Simulation summary

| formula | symmetry | functional | formation energy [eV atom⁻¹] |
|---|---|---|---|
| In2Al5P4Sb3 | Cm | r²SCAN+D3(BJ)-ATM | -0.40 |